formula, symmetry, case, experiment, method, remark, result
Cu1 In1 O3 S1 Sr2, P4/nmm, -, -, SG4, -, optical absorption threshold at 10 per micron 2.741 eV; optical reflectivity at a wavelength of 589 nm 19.93 %; 589 nm refractive index 2.604; extinction coefficient at 589 nm 0.138; 193 nm refractive index 2.573; extinction coefficient at 193 nm 1.337
C2 O4 Pt1, P21/c, -, -, GW (G0W0 from HSE06), -, optical absorption threshold at 10 per micron 4.508 eV; optical reflectivity at a wavelength of 589 nm 9.801 %; 589 nm refractive index 1.911; extinction coefficient at 589 nm 0.000; 193 nm refractive index 1.639; extinction coefficient at 193 nm 0.087
Ca1 Sr1 Te4, P4/nbm, -, -, HSE12s, -, optical absorption threshold at 10 per micron 2.193 eV; optical reflectivity at a wavelength of 589 nm 35.03 %; 589 nm refractive index 3.886; extinction coefficient at 589 nm 0.225; 193 nm refractive index 1.811; extinction coefficient at 193 nm 2.249
orthorhombic BaSiO3, -, -1.2% biaxial strain in the (001) plane, unstrained BaSiO3 (P212121): refractive index 1.67, SCAN0, -, optical absorption threshold at 10 per micron 8.516 eV; optical reflectivity at a wavelength of 589 nm 5.775 %; 589 nm refractive index 1.633; extinction coefficient at 589 nm 0.000; 193 nm refractive index 1.777; extinction coefficient at 193 nm 0.000
Bi1 Cs1 Sr1, P4/nmm, at 3 GPa, -, HLE16, -, optical absorption threshold at 10 per micron 2.504 eV; optical reflectivity at a wavelength of 589 nm 24.79 %; 589 nm refractive index 2.983; extinction coefficient at 589 nm 0.003; 193 nm refractive index 0.872; extinction coefficient at 193 nm 1.203
Cu2 Lu1 O2 Sc1 Se2, P4mm, -1.5% uniaxial strain along [110], -, RS-DDH, -, optical absorption threshold at 10 per micron 2.702 eV; optical reflectivity at a wavelength of 589 nm 26.57 %; 589 nm refractive index 3.127; extinction coefficient at 589 nm 0.015; 193 nm refractive index 2.894; extinction coefficient at 193 nm 1.814
Bi1 O6 Sb1 Sr2, R-3, -, -, MS2, -, optical absorption threshold at 10 per micron 3.151 eV; optical reflectivity at a wavelength of 589 nm 16.48 %; 589 nm refractive index 2.367; extinction coefficient at 589 nm 0.000; 193 nm refractive index 1.918; extinction coefficient at 193 nm 1.096
scheelite YNbO4, -, -, -, HSE06 hybrid DFT, -, optical absorption threshold at 10 per micron 5.841 eV; optical reflectivity at a wavelength of 589 nm 12.71 %; 589 nm refractive index 2.108; extinction coefficient at 589 nm 0.000; 193 nm refractive index 2.961; extinction coefficient at 193 nm 0.823
Ba1 Pb2 Te3, P-3m1, -0.5% biaxial strain in the (0001) plane, -, GW (G0W0 from HSE06), -, optical absorption threshold at 10 per micron 2.518 eV; optical reflectivity at a wavelength of 589 nm 37.09 %; 589 nm refractive index 4.115; extinction coefficient at 589 nm 0.031; 193 nm refractive index 0.840; extinction coefficient at 193 nm 1.359
As2 S1 Se2, C2/m, at 1 GPa, -, MN12-SX, doubtful, optical absorption threshold at 10 per micron 1.679 eV
Pb1 S1, I4/mmm, -, -, TASK, doubtful, optical absorption threshold at 10 per micron 2.550 eV; extinction coefficient at 589 nm 0.251
Al2 La1 O6 Sc1, P-3m1, +1% uniaxial strain along [11-20], -, DFT (PBEsol), -, optical absorption threshold at 10 per micron 4.232 eV; optical reflectivity at a wavelength of 589 nm 13.31 %; 589 nm refractive index 2.149; extinction coefficient at 589 nm 0.000; 193 nm refractive index 2.469; extinction coefficient at 193 nm 1.041
Ag1 Li3 Lu4 Te8, P-3m1, -, -, r2SCANh, -, optical absorption threshold at 10 per micron 2.654 eV; optical reflectivity at a wavelength of 589 nm 27.91 %; 589 nm refractive index 3.239; extinction coefficient at 589 nm 0.061; 193 nm refractive index 2.216; extinction coefficient at 193 nm 2.339
Hf2 N2 Se1, P-3m1, -, -, HSE06 hybrid DFT, -, optical absorption threshold at 10 per micron 3.552 eV; optical reflectivity at a wavelength of 589 nm 24.15 %; 589 nm refractive index 2.932; extinction coefficient at 589 nm 0.000; 193 nm refractive index 2.540; extinction coefficient at 193 nm 1.998
SrTiO3, Imma, -, "SrTiO3 (Pm-3m): refractive index 2.49 (average index, visible)", MVS, -, optical absorption threshold at 10 per micron 3.086 eV; optical reflectivity at a wavelength of 589 nm 18.39 %; 589 nm refractive index 2.501; extinction coefficient at 589 nm 0.000; 193 nm refractive index 1.616; extinction coefficient at 193 nm 0.832
Cu2ZnSiS4, Pmn21, -, -, MGGAC, -, optical absorption threshold at 10 per micron 3.445 eV; optical reflectivity at a wavelength of 589 nm 20.26 %; 589 nm refractive index 2.637; extinction coefficient at 589 nm 0.001; 193 nm refractive index 2.594; extinction coefficient at 193 nm 1.237
Cd5 Hg1 S1 Te5, Pmm2, -, -, HSE06 hybrid DFT, -, optical absorption threshold at 10 per micron 2.545 eV; optical reflectivity at a wavelength of 589 nm 23.36 %; 589 nm refractive index 2.838; extinction coefficient at 589 nm 0.285; 193 nm refractive index 1.855; extinction coefficient at 193 nm 1.774
C2 Cu2 N2 Se1 Te1, P3m1, -, -, r2SCAN meta-GGA, -, optical absorption threshold at 10 per micron 3.052 eV; optical reflectivity at a wavelength of 589 nm 18.27 %; 589 nm refractive index 2.489; extinction coefficient at 589 nm 0.091; 193 nm refractive index 1.794; extinction coefficient at 193 nm 0.759
zinc-blende MgSe, -, -, "MgSe (halite type, Fm-3m): refractive index 2.48 (at 589 nm)", r2SCAN meta-GGA, -, optical absorption threshold at 10 per micron 4.530 eV; optical reflectivity at a wavelength of 589 nm 14.14 %; 589 nm refractive index 2.206; extinction coefficient at 589 nm 0.000; 193 nm refractive index 1.938; extinction coefficient at 193 nm 1.802
rhombohedral Ba2BiTaO6, -, -, -, EV93, -, optical absorption threshold at 10 per micron 3.450 eV; optical reflectivity at a wavelength of 589 nm 17.41 %; 589 nm refractive index 2.432; extinction coefficient at 589 nm 0.000; 193 nm refractive index 1.777; extinction coefficient at 193 nm 1.392
C2 N2 Te1, Cmce, -, -, optPBE-vdW, -, optical absorption threshold at 10 per micron 3.955 eV; optical reflectivity at a wavelength of 589 nm 11.18 %; 589 nm refractive index 2.005; extinction coefficient at 589 nm 0.000; 193 nm refractive index 1.917; extinction coefficient at 193 nm 1.046
rhombohedral AgBiSe2, R-3m, at 3 GPa, -, DFT-LDA, -, optical absorption threshold at 10 per micron 1.240 eV; optical reflectivity at a wavelength of 589 nm 67.05 %; 589 nm refractive index 6.048; extinction coefficient at 589 nm 4.874; 193 nm refractive index 1.092; extinction coefficient at 193 nm 1.476
B2Al3InN6, P1, -, -, HSE06 hybrid DFT, -, optical absorption threshold at 10 per micron 4.912 eV; optical reflectivity at a wavelength of 589 nm 15.24 %; 589 nm refractive index 2.281; extinction coefficient at 589 nm 0.000; 193 nm refractive index 2.761; extinction coefficient at 193 nm 0.698
C2 N2 S1, Cmce, -, -, HSE06+D3, -, optical absorption threshold at 10 per micron 6.324 eV; optical reflectivity at a wavelength of 589 nm 6.132 %; 589 nm refractive index 1.658; extinction coefficient at 589 nm 0.000; 193 nm refractive index 2.280; extinction coefficient at 193 nm 0.193